Simulation summary

amorphous In-Ga-Zn oxide (In:Ga:Zn = 1:3:6), Zn atom (with a share of the trapped electrons; neighbours O at 2.03, 2.06 and 2.07 Å; nearest metal Ga at 2.56 Å; 1.42 Å from the defect) at an O vacancy (charge 0; the missing O was bonded to 1 Ga and 3 Zn; nearest metals Zn at 1.4 Å, Ga at 1.6 Å, Zn at 2.4 Å, Zn at 2.6 Å and Zn at 3.3 Å) by HSE06 on r²SCAN geometries (remark: such values missed their lab check; a learned potential made the glass; includes a lasting rearrangement of the glass; the sign means little, as η is near 1) -> ⁶⁷Zn NMR quadrupolar coupling parameter C_Q 13.0 MHz, asymmetry η<sub>Q</sub> of the quadrupole coupling tensor 0.97
a-InGaZnO (In:Ga:Zn = 2:1:3), Zn atom (neighbours O at 1.97, 2.10, 2.12 and 2.14 Å; H at 1.65 Å; nearest metal Zn at 2.67 Å; 1.65 Å from the defect) at an O vacancy holding one H (charge -1; as H on metal; the missing O was bonded to 1 In and 3 Zn; nearest metals In at 1.6 Å, Zn at 2.0 Å, Zn at 2.0 Å, Zn at 2.2 Å and Zn at 3.1 Å) by HSE06 on r²SCAN geometries (remark: such values missed their lab check; a learned potential made the glass; it may ionize in a larger cell; metals trap two of the electrons, and in HSE06 such forms are almost never as stable as charge +1) -> ⁶⁷Zn NMR quadrupolar coupling parameter C_Q -24.2 MHz, asymmetry η<sub>Q</sub> of the quadrupole coupling tensor 0.65
a-InGaZnO (In:Ga:Zn = 1:1:4), Zn atom (bonded to 5 O at 1.93 to 2.40 Å), melt-quench model no. 5, without defects by r²SCAN (remark: such values missed their lab check; a learned potential made the glass; the sign means little, as η is near 1) -> ⁶⁷Zn NMR quadrupolar coupling parameter C_Q 20.7 MHz, asymmetry η<sub>Q</sub> of the quadrupole coupling tensor 0.96
a-InZnO (In:Zn = 1:5), Zn atom (bonded to 5 O; to 4 O without the defect; 3.14 Å from the defect) at an O vacancy (charge +2; the missing O was bonded to 1 In and 2 Zn; nearest metals In at 2.1 Å, Zn at 2.3 Å, Zn at 2.4 Å, Zn at 3.1 Å and Zn at 3.1 Å) by LAK on r²SCAN geometries (remark: such values missed their lab check; a learned potential made the glass) -> ⁶⁷Zn NMR quadrupolar coupling parameter C_Q 19.9 MHz